DFT results

## melt-quenched amorphous InGaZnO4 (quench rate 3 K/ps), O atom (neighbours Ga at 1.87 Å (which has 4 O), Ga at 1.91 Å (5 O), Zn at 2.15 Å (4 O), Zn at 2.24 Å (3 O); 3.17 Å from the defect) at an O vacancy (charge 0; the missing O was bonded to 1 Ga and 3 Zn; nearest metals Ga at 1.6 Å, Zn at 1.8 Å, Zn at 1.8 Å, Zn at 3.1 Å and Ga at 3.4 Å), 1 eV broadening, energies calibrated against the measured ZnO peak
LAK with a full core hole on r²SCAN geometries results
remark: such values missed their lab check; a learned potential made the glass
rising-edge energy at 0.25 Mb in the O K-edge absorption spectrum: 532.97 eV
center of gravity of the O K-edge absorption from 528 to 548 eV: 538.32 eV
X-ray absorption peak energy E_p (O K edge, 1st of 3 peaks): 535.1 eV
O K-edge XAS peak position (peak 2 of 3): 537.7 eV
E_peak (O K-edge absorption, peak 3 of 3): 544.1 eV

## CF4 adsorbed on Ru(0001)
detailed balance with unit sticking on optB88-vdW//rev-vdW-DF2 results
remark: the same calculation in rev-vdW-DF2 missed its lab check on binding energies
desorption rate constant at 200 °C, log10(k/s⁻¹): 12.8
desorption rate constant at 300 °C, log10(k/s⁻¹): 13.0
desorption rate constant at 400 °C, log10(k/s⁻¹): 13.1

## pristine iridium (111) substrate, surface Ir atom (bonded to H and 9 Ir; level with the adsorbate-free surface's top heavy atom; one of 3 alike) beside the adsorbed product of the step SiHMe3 → SiMe3* + H*, θ = 0.98 nm⁻²
PBEsol ΔSCF on r²SCAN+rVV10 geometries results
remark: its lab check passed, but had no case like this; the product may have lower forms
Ir 4f7/2 binding energy (referenced to the Fermi level, calibrated to one measured line): 60.34 eV
ΔE_B(Ir 4f7/2) relative to the substrate line: -0.47 eV

## CaTiO3 crystallized in a perovskite lattice, (001) film at +3% biaxial strain, space group Pmn21, pseudocubic axes a ≤ b
PBEsol on r²SCAN+rVV10 geometries results
remark: not checked against measurements
⟨Z*_aa⟩ of Ca: 2.50 e
⟨Z*_bb⟩ of Ca: 2.50 e
average Born effective charge of Ca along the c axis: 2.40 e
⟨Z*_aa⟩ of Ti: 5.76 e
⟨Z*_bb⟩ of Ti: 5.76 e
average Born effective charge of Ti along the c axis: 6.75 e

## HfC (Fm-3m), H interstitial migration, at the highest-energy saddle point for 3D diffusion, H coordinated by 4 C and 4 Hf
r2SCAN results
vibrational quantum of H for the lower of two modes orthogonal to the reaction coordinate (rigid host): 148 meV
vibrational quantum of H for the higher of two modes orthogonal to the reaction coordinate (rigid host): 148 meV

## elementary step SiClI2* → SiI2* + Cl* on the Si-terminated (011) surface of PtSi (axes b < a < c)
harmonic transition-state theory on rev-vdW-DF2 results
remark: this method missed its lab check on barriers; an earlier saddle may be higher; further bonds break past the saddle
base-10 logarithm of the per-site reverse rate constant in s⁻¹ at 300 °C and unit coverages: 11.1

## the gas-phase dissociation IrCp(C2H4) → IrCp + C2H4
B2GP-PLYP-D3(BJ)//ωB97X-D3(BJ) results
remark: not checked against measurements
BDE at 0 K: 3.12 eV

## carbon-depositing step CH3C* → CH3* + C* on mixed aluminum/nickel-terminated NiAl(110)
harmonic transition-state theory on rev-vdW-DF2 results
remark: this method missed its lab check on barriers
log10(k_1/s⁻¹), forward step, T = 200 °C: -1.8
log10(k_1/s⁻¹), forward step, T = 300 °C: 0.8
log10(k_1/s⁻¹), forward step, T = 400 °C: 2.7
base-10 logarithm of the per-site reverse rate constant in s⁻¹ at 300 °C and unit coverages: 6.8

## the second transition state in the aqueous cleavage of the Si-H bond of Si(SiH3)3-H (a cluster model of silicon) by NH3, 3 further explicit waters, etchant at 1 mol/L, direct path with no adduct; at this point: H transfer
B3LYP-D4/C-PCM results
Si–H distance to the leaving group: 3.506 Å
modulus of the imaginary frequency ω_i: 645 cm-1

## wurtzite AlN with Sc on 33.3% of the cation sites, (0001) film at +3% biaxial strain, one quasi-random Al32Sc16N48 cell
PBEsol results
remark: the same calculation in r2SCAN+rVV10 missed its lab check
basal-plane high-frequency permittivity ε_∞,11, 3 ∥ c: 5.50
out-of-plane optical dielectric constant (parallel to c): 5.95

## 2H-MoS2 (P63/mmc), interstitial K, with the pure elements as reservoirs
r²SCAN+rVV10 with HSE06 band edges results
remark: a lower state may be missing; not converged with the cell's size; not checked against measurements
formation energy with the Fermi level at midgap: 0.85 eV
most stable charge state with the Fermi level at midgap: 1 e

## the gas-phase protolysis BCl3 + CH3OH → BCl2OCH3 + HCl
ωB97M-V//ωB97X-D3(BJ) results
Δ_rH(298 K): -69.7 kJ/mol
Gibbs free energy of reaction at 100 °C and 1 bar: -66.4 kJ/mol
Gibbs free energy of reaction at 200 °C and 1 bar: -65.5 kJ/mol
Gibbs free energy of reaction at 300 °C and 1 bar: -64.6 kJ/mol
Gibbs free energy of reaction at 400 °C and 1 bar: -63.8 kJ/mol

## beta-Si3N4, Ge dopant on a N site, charge +1, on the N site with 3 Si at 1.73 Å, atom: N with 3 Si at 1.85 Å and 1 Ge at 2.16 Å, 2.2 Å from the defect
r2SCAN results
ground-state Bader charge of N: -2.18 e
shift in the QTAIM atomic charge of N from its value in the defect-free crystal: 0.15 e

## gas-phase dissociative ionization e⁻ + Ru(CO)3(NMe3) → Ru(CO)3⁺ + NMe3 + 2 e⁻
r²SCAN-D4//ωB97X-D3(BJ) results
remark: not checked against measurements
0 K thermochemical threshold energy: 9.34 eV

## one N atom on free-standing monolayer h-BN with a single B vacancy
r²SCAN+rVV10 results
remark: barely checked against measurements
E_ads at the preferred site (vs. isolated atom, > 0 if bound): 8.09 eV
energy relative to ½ N2 (at its deepest site): -3.31 eV
energy relative to an adatom on the pristine sheet (at its deepest site): -7.91 eV

## In-Ga-Zn oxide (amorphous, 4:2:3 metal atomic ratio), H atom (neighbours In at 1.88 Å (which has 5 O), Ga at 1.97 Å (4 O), Ga at 2.06 Å (4 O); nearest O at 2.43 and 2.44 Å) at interstitial H (charge -1; as H on metal; nearest metals In at 1.9 Å, Ga at 2.0 Å, Ga at 2.1 Å, Ga at 2.8 Å and Zn at 3.4 Å)
HSE06 on r²SCAN geometries results
remark: such values missed their lab check, which had only other elements; a learned potential made the glass; usually not the lowest form at this charge
²H C_Q: -0.038 MHz
EFG tensor asymmetry: 0.45

## process CuHCl(g) + e⁻ → CuH(g) + Cl⁺(g) + 2e⁻
B2GP-PLYP-D3(BJ)//ωB97X-D3(BJ) results
remark: not checked against measurements; the double hybrid and the other functionals disagree
0 K thermochemical threshold energy: 14.78 eV

## Si, Os interstitial, charge -1, spin 1/2, about D2d symmetry, nucleus: Si with 4 Si at 2.35 to 2.36 Å, 5.95 Å from the atom with the most spin, mean of 8 alike
PBEsol on HSE06 geometries results
spin-up minus spin-down electron count in the atom's Voronoi cell: 0.007 electrons

## gas-phase ion-pair formation e⁻ + AlMe(NH3) → Al(NH3)⁺ + CH3⁻ + e⁻
r²SCAN-D4//ωB97X-D3(BJ) results
remark: not checked against measurements
0 K thermochemical threshold energy: 7.98 eV

## gaseous WCl5(NHMe2)⁻, triplet, anion of: pentachloro(dimethylamine)tungsten
ωB97X-D3(BJ) results
W Hirshfeld charge: 0.34 e
minimum Hirshfeld atomic charge q(Cl): -0.32 e
maximum Cl partial atomic charge (Hirshfeld): -0.25 e
Hirshfeld charge on the dimethylamine ligand: 0.08 e
integrated spin density on the W atom (Hirshfeld partitioning): 1.57
lowest spin population on an individual chlorine atom from Hirshfeld analysis: 0.05

## In-Ga-Zn oxide (amorphous, 2:1:2 metal atomic ratio), In atom (neighbours O at 2.01, 2.06, 2.16 and 2.22 Å; nearest metal Zn at 3.02 Å; 2.54 Å from the defect) at an O vacancy (charge +2; the missing O was bonded to 3 In; nearest metals In at 2.5 Å, In at 2.5 Å, In at 2.5 Å, In at 3.3 Å and Zn at 3.4 Å)
LAK on r²SCAN geometries results
remark: such values missed their lab check, which had only other elements; a learned potential made the glass; includes a lasting rearrangement of the glass
¹¹⁵In nuclear quadrupole coupling constant (C_Q): 623 MHz
EFG tensor asymmetry: 0.60

## BCl3 on fluorinated m-HfO2(-111), surface F density 18.3 × 10¹⁴ cm⁻², molecular adsorption, coverage 0.76 nm⁻²
r²SCAN+rVV10 results
remark: the surface is metastable, as it has a lower form
minimum nonbonded Cl(ads)···Hf(surf) distance: 3.63 Å
largest change in d(B–Cl) from the free to the adsorbed molecule: 0.022 Å

## In-Ga-Zn oxide (amorphous, 5:1:3 metal atomic ratio), In atom (bonded to 6 O; 3.83 Å from the defect) at an O vacancy (charge 0; the missing O was bonded to 2 In, 1 Ga and 1 Zn; nearest metals In at 1.6 Å, In at 2.0 Å, Zn at 2.5 Å, Ga at 2.8 Å and Zn at 3.6 Å)
r2SCAN results
remark: not checked against measurements; a learned potential made the glass; with the core hole its sign may differ
In 1s BE shift (initial state only) vs. mean In BE of the defect-free film: -0.39 eV
initial-state ΔBE(In 1s) vs. the same atom without the defect: -0.13 eV

## one Mo atom on free-standing graphene with a divacancy whose 4 rim atoms are replaced by N and O in turn, where it lands
r²SCAN+rVV10 results
remark: this method missed its lab check
distance of the atom from the monolayer mid-plane: 0.64 Å

## the gas-phase abstraction SnCl2 + SiH3 → SnCl + SiH3Cl
transition-state theory with Eckart tunneling on PW6B95-D3(BJ)//ωB97X-D3(BJ) results
remark: overstated, as the saddle lies below the reactants
log₁₀[k_∞(100 °C)/(cm³ molec⁻¹ s⁻¹)]: -9.4
log₁₀[k_∞(200 °C)/(cm³ molec⁻¹ s⁻¹)]: -9.6
log₁₀[k_∞(300 °C)/(cm³ molec⁻¹ s⁻¹)]: -10.1
log₁₀[k_∞(400 °C)/(cm³ molec⁻¹ s⁻¹)]: -10.5

## gaseous MnI(CO)2, name: dicarbonyliodomanganese
ωB97M-V without VV10//ωB97X-D3(BJ) results
remark: not checked against measurements
electronic contribution to the mean static polarizability: 16.1 Å3

## Mo(110), with half a layer of O in threefold hollows (2×1), Cl atom (bonded to 3 Mo of the surface) of reacted TaCl5 (split into Cl4Ta (on Mo and O) and Cl (on Mo)), coverage 0.89 per nm²
r²SCAN ΔSCF on r²SCAN+rVV10 geometries results
remark: not checked against measurements; other products may be lower
core-level shift (CLS) of Cl 2p3/2, after addition of the surface's pre-adsorption work function, with respect to the mean over the distinct Cl atoms bound to Ta in the free TaCl5 molecule: -1.99 eV
initial-state part of the Cl 2p3/2 shift (relative to Cl bonded to Ta in gaseous TaCl5, the mean over its unlike such atoms, after adding the adsorbate-free surface's work function): 0.57 eV
final-state (screening) part of the Cl 2p3/2 shift (relative to Cl bonded to Ta in gaseous TaCl5, the mean over its unlike such atoms, after adding the adsorbate-free surface's work function): -2.56 eV

## gaseous AlCl(OtBu)⁻, singlet, anion of: (tert-butoxo)chloroaluminium
ωB97X-D3(BJ) results
Al Hirshfeld charge: -0.11 e
Cl Hirshfeld charge: -0.43 e
q_Hirshfeld(OtBu): -0.46 e

## Σ99 (557)[1-10] symmetric tilt grain boundary in rock-salt TiN
r2SCAN results
shortest N-N contact: 2.31 Å
smallest distance between an nitrogen atom and any titanium atom: 1.98 Å
shortest Ti-Ti contact: 2.52 Å

## cubic BAs (F-43m), Sb dopant on an As site, with 1 × 10²⁰ cm⁻³ of charge-neutral defects
PBEsol (partly with r²SCAN force constants) + T-matrix and Boltzmann transport results
remark: the same calculation in r2SCAN missed its lab check
κ_ph at 300 K for a 20 nm phonon-boundary scattering length: 20.4 W m-1 K-1
κ_ph at 300 K for a 100 nm phonon-boundary scattering length: 62.4 W m-1 K-1
κ_ph at 300 K for a 1000 nm phonon-boundary scattering length: 139 W m-1 K-1

## antiparallel-stacked PtS2 bilayer (interlayer sliding, AbC AcB → AbC BaC), 4 GPa pressure applied perpendicular to the layers, first letter is the lowest site, anion sites in capitals
LDA results
remark: the same calculation in r2SCAN+rVV10 missed its lab check
domain wall width w_shear (FK model): 1.91 nm

## gas-phase reaction WO2HBr → WO2 + HBr
ωB97M-V//PBE0-D3(BJ) results
remark: not checked against measurements; spin-contaminated
ΔH_rxn at 298 K: 369.4 kJ/mol
ΔG (298 K, 1 bar): 328 kJ/mol
ΔG (500 K, 1 bar): 300 kJ/mol
ΔG (700 K, 1 bar): 272 kJ/mol